At the the study of a defect in DD-RSH-CAM (with r2SCAN's lattice and size correction) level, interstitial H in CuAlI4 in I-4 shows a DD-RSH-CAM donor ionization energy of 3.02 eV, a defect acceptor level above the VBM (DD-RSH-CAM) of 2.58 eV, a DD-RSH-CAM energy separation between the deepest defect level and the nearer of the VBM and CBM of 2.58 eV and a formation energy of interstitial H⁺ with the Fermi level at the valence band maximum (DD-RSH-CAM, H2 gas reference) of 0.00 eV.
According to a hydrogen-like model (on r2SCAN+rVV10's band mass), a N monovacancy in SnAlInZnN4 in P2_1 (remark: a hydrogen-like estimate) has a DD-RSH-CAM donor ionization energy of 0.02 eV.
According to the study of a defect in DD-RSH-CAM (with r2SCAN's lattice and size correction), interstitial H in La3ScO6 in R-3 has a DD-RSH-CAM donor ionization energy of 2.41 eV, a defect acceptor level above the VBM (DD-RSH-CAM) of 4.50 eV, a DD-RSH-CAM energy separation between the deepest defect level and the nearer of the VBM and CBM of 2.41 eV and a formation energy of interstitial H⁺ with the Fermi level at the valence band maximum (DD-RSH-CAM, H2 gas reference) of -3.06 eV.
According to the study of a defect in DD-RSH-CAM (with r2SCAN's lattice and size correction), an O monovacancy in Sr4As2O in P4/nmm has a DD-RSH-CAM donor ionization energy of 0.23 eV and an absolute offset of the deepest oxygen vacancy level from the nearest band edge with the DD-RSH-CAM hybrid functional of 0.88 eV.
According to the study of a defect in DD-RSH-CAM (with r2SCAN's lattice and size correction), an O monovacancy in HZO in P-4m2 has a DD-RSH-CAM donor ionization energy of 1.68 eV.
At the the study of a defect in DD-RSH-CAM (on r2SCAN's structures) level, a N monovacancy in Al34N36H6 in Cm shows a DD-RSH-CAM donor ionization energy of 1.97 eV, a defect acceptor level above the VBM (DD-RSH-CAM) of 3.91 eV and a DD-RSH-CAM energy separation between the deepest defect level and the nearer of the VBM and CBM of 2.08 eV.
At the the study of a defect in DD-RSH-CAM (with r2SCAN's lattice and size correction) level, a H interstitial in TaCu2AgTe2S2 in P222 shows a DD-RSH-CAM donor ionization energy of 1.34 eV, a defect acceptor level above the VBM (DD-RSH-CAM) of 1.06 eV, a DD-RSH-CAM energy separation between the deepest defect level and the nearer of the VBM and CBM of 1.06 eV and a formation energy of interstitial H⁺ with the Fermi level at the valence band maximum (DD-RSH-CAM, H2 gas reference) of 1.24 eV.
According to the study of a defect in DD-RSH-CAM (with r2SCAN+rVV10's lattice and size correction), a F monovacancy in AgBaTeF in P4/nmm has a DD-RSH-CAM donor ionization energy of 1.18 eV, a defect acceptor level above the VBM (DD-RSH-CAM) of 3.01 eV and a depth of the deepest anion vacancy level from the nearest band edge (DD-RSH-CAM) of 1.18 eV.
At the the study of a defect in DD-RSH-CAM (with r2SCAN's lattice and size correction) level, interstitial H in ZnBe2Se3 in Cc shows a DD-RSH-CAM donor ionization energy of 1.99 eV, a defect acceptor level above the VBM (DD-RSH-CAM) of 1.96 eV, a DD-RSH-CAM energy separation between the deepest defect level and the nearer of the VBM and CBM of 1.96 eV and a formation energy of interstitial H⁺ with the Fermi level at the valence band maximum (DD-RSH-CAM, H2 gas reference) of 0.62 eV.
According to the study of a defect in DD-RSH-CAM (with r2SCAN+rVV10's lattice and size correction), a H interstitial in Be3HgTe4 in P-43m has a DD-RSH-CAM donor ionization energy of 1.22 eV, a defect acceptor level above the VBM (DD-RSH-CAM) of 0.73 eV, a DD-RSH-CAM energy separation between the deepest defect level and the nearer of the VBM and CBM of 0.73 eV and a formation energy of interstitial H⁺ with the Fermi level at the valence band maximum (DD-RSH-CAM, H2 gas reference) of 1.35 eV.
At the the study of a defect in DD-RSH-CAM (with r2SCAN+rVV10's lattice and size correction) level, Te on I's site in In2ThI6 in P21/c shows a DD-RSH-CAM donor ionization energy of 2.13 eV, a defect acceptor level above the VBM (DD-RSH-CAM) of 1.29 eV and a DD-RSH-CAM energy separation between the deepest defect level and the nearer of the VBM and CBM of 1.29 eV.
According to the study of a defect in DD-RSH-CAM (with r2SCAN+rVV10's lattice and size correction), Se vacancy in Li3In3GeTe4Se4 in P-4 has a DD-RSH-CAM donor ionization energy of 2.30 eV, a defect acceptor level above the VBM (DD-RSH-CAM) of 2.29 eV and a depth of the deepest anion vacancy level from the nearest band edge (DD-RSH-CAM) of 0.89 eV.
According to the study of a defect in DD-RSH-CAM (with r2SCAN's lattice and size correction), F replacing O in calcite-type gallium borate in R-3c has a DD-RSH-CAM donor ionization energy of 0.72 eV, a defect acceptor level above the VBM (DD-RSH-CAM) of 7.25 eV and a DD-RSH-CAM energy separation between the deepest defect level and the nearer of the VBM and CBM of 0.72 eV.